Simulation summary

VAs (I41md) by DFT-LDA → volume 14.3 Å³/atom